Relaxed structures from a DFT study of the recoil ejection of H2O from the surface of hydroxylated monoclinic ZrO2(-111), with 2.3 terminal OH, 2.3 bridging OH and 2.3 H2O per nm²

They can include metastable forms, forms that only their symmetry keeps from distorting, and reference structures, such as a clean host or a free molecule. Many lattices were held, and may come from another functional. Learned potentials proposed many of the starting structures, and made any amorphous part.

A slab (24 H, 84 O and 36 Zr atoms), relaxed in r2SCAN with the first 54 atoms held:
144
Lattice="11.9703 0 0 -4.9808 11.1149 0 0 0 25.5" pbc="T T F"
H 5.86 0.413 2.001
H 0.212 4.119 2
H 6.529 7.819 2
H 2.756 1.686 2.136
H 9.077 5.382 2.142
H 3.428 9.094 2.138
O 3.111 2.58 2.241
H 2.304 3.185 2.204
O -2.541 6.278 2.242
H 8.622 6.88 2.203
O 3.781 9.988 2.242
H 2.974 10.592 2.203
O 6.649 0.411 2.551
O 0.999 4.117 2.552
O 7.317 7.815 2.551
H 7.423 2.475 2.791
H 1.771 6.178 2.792
H -3.879 9.885 2.791
O 7.936 3.178 3.227
O 2.284 6.881 3.227
O -3.366 10.587 3.227
O 10.723 0.509 3.805
O 5.073 4.215 3.805
O -0.578 7.92 3.805
O 4.259 0.51 3.94
O -1.391 4.214 3.941
O 4.928 7.92 3.941
Zr 9.599 2.321 4.351
Zr 3.822 2.596 4.441
Zr 3.948 6.026 4.35
Zr -1.828 6.301 4.441
Zr -1.702 9.731 4.35
Zr 4.492 10.006 4.441
O 8.315 0.715 4.514
O 2.665 4.42 4.515
O -2.986 8.125 4.513
Zr 6.312 0.16 4.612
O 1.773 2 4.566
Zr 0.662 3.865 4.612
O 8.094 5.705 4.568
Zr 6.982 7.569 4.612
O 2.442 9.41 4.565
Zr 0.514 0.441 4.912
Zr 6.834 4.146 4.912
Zr 1.183 7.851 4.911
O 5.869 2.146 5.228
O 0.219 5.851 5.228
O 6.539 9.556 5.228
O -0.573 2.288 5.497
O 5.747 5.994 5.497
O 0.096 9.698 5.497
O 8.567 3.174 5.825
O 2.917 6.88 5.825
O -2.733 10.584 5.825
O 3.772 2.898 6.503
O -1.878 6.604 6.503
O 4.442 10.308 6.503
O 6.674 0.198 6.889
O 1.024 3.903 6.889
O 7.344 7.608 6.89
O 0.224 0.335 7.054
O 6.544 4.04 7.054
O 0.893 7.745 7.054
Zr 5.516 2.044 7.411
Zr -0.134 5.749 7.411
Zr 6.186 9.454 7.411
O 4.247 0.456 7.668
Zr -0.256 2.345 7.674
O -1.403 4.161 7.667
Zr 6.064 6.05 7.674
O 4.917 7.866 7.668
Zr 0.413 9.755 7.674
O 9.736 1.736 7.856
Zr 8.588 3.554 7.857
O 4.086 5.441 7.856
Zr 2.937 7.26 7.857
O -1.564 9.146 7.856
Zr -2.713 10.964 7.857
Zr 8.472 0.146 8.094
Zr 2.822 3.851 8.094
Zr -2.829 7.556 8.094
O 1.785 1.856 8.473
O 8.105 5.561 8.473
O 2.455 9.266 8.473
O 7.309 1.996 8.627
O 1.658 5.701 8.627
O -3.992 9.406 8.627
O 4.569 2.999 9.005
O -1.082 6.703 9.006
O 5.238 10.408 9.006
O -0.255 2.697 9.711
O 6.065 6.401 9.711
O 0.415 10.106 9.711
O 8.909 3.606 10.025
O 3.258 7.311 10.025
O -2.392 11.016 10.025
O 8.119 0.043 10.261
O 2.468 3.748 10.261
O -3.182 7.453 10.261
Zr 1.498 1.751 10.616
Zr 7.818 5.456 10.616
Zr 2.167 9.161 10.616
Zr 7.669 2.021 10.892
Zr 2.019 5.726 10.892
Zr -3.631 9.431 10.892
O 0.245 0.187 10.969
O 5.662 1.469 10.984
O 6.565 3.892 10.969
O 0.011 5.174 10.984
O 0.915 7.597 10.968
O 6.331 8.879 10.984
Zr 4.514 3.297 11.063
Zr -1.136 7.002 11.063
Zr 5.184 10.707 11.063
Zr -1.275 3.575 11.191
Zr 5.045 7.28 11.191
Zr -0.605 10.985 11.191
O 9.718 1.676 11.584
O 4.068 5.381 11.583
O -1.583 9.086 11.584
O 3.26 1.683 11.722
O -2.391 5.388 11.722
O 3.929 9.093 11.721
O 0.405 2.738 12.3
O 6.725 6.443 12.3
O 1.075 10.149 12.3
H 0.916 3.455 12.729
H 7.236 7.16 12.729
H 1.585 10.865 12.728
O 7.321 1.731 12.955
O 1.671 5.437 12.955
O -3.98 9.142 12.955
H 6.027 2.681 13.311
O 5.225 3.298 13.276
H 0.377 6.387 13.311
O -0.425 7.003 13.277
H 6.695 10.091 13.311
O 5.894 10.707 13.277
H 11.231 0.488 13.389
H 5.583 4.194 13.387
H -0.069 7.9 13.387
H 8.111 1.72 13.509
H 2.461 5.426 13.509
H -3.19 9.131 13.51
